Calculations on orthorhombic SrNiF₄ (Cmc2₁) with r2SCAN+U yield a maximum local moment m_max of 1.73 μ_B, a saturation magnetic polarisation J_s of 0.00 T and an energy by which FM order is favored over the best competing order of -31 meV per magnetic atom.
Calculations on monoclinic FrAsS₂ (Cc) with r2SCAN yield a net magnetic moment μ of 0.00 μB/atom.
Calculations on NaTi2VO6 (C2/m) (element: Na) with r2SCAN+U yield an average voltage for complete sodium deintercalation of 2.51 V.
Calculations on monoclinic PtBr₄ (P2₁/c) with r2SCAN+rVV10 yield a mean atomic volume of 28.2 Å³/atom.
Calculations on CsNaP2S6 (C2) with r2SCAN+rVV10 yield a mean atomic volume of 26.4 Å³/atom.
With r2SCAN, we obtain for NaMnO4 (Imma) a density ρ of 2.75 g cm⁻³ and a cohesive energy (E_coh) of 4.08 eV/atom.
Calculations on Ca3ZnS3Br2 (P3m1) with r2SCAN yield a net magnetic moment μ of 0.00 μB/atom.
Calculations on tetragonal Cs₂NiPdF₆ (I4/mmm) with r2SCAN+U yield an E_form of -2.34 eV/atom.
With HSE06, we obtain for triclinic LaMgBeH₇ (P1) a calculated energy band gap of 3.79 eV.
Calculations on cubic NbMnCo₂ (Fm-3m) with r2SCAN yield a net magnetic moment μ of 1.51 μB/atom.
With r2SCAN+rVV10, we obtain for orthorhombic Li₂MnSe₂ (Ibam) an E_form of -1.17 eV/atom.
Calculations on rhombohedral HgCdTe₂ (R32) with r2SCAN+rVV10 yield an E_form of -0.18 eV/atom.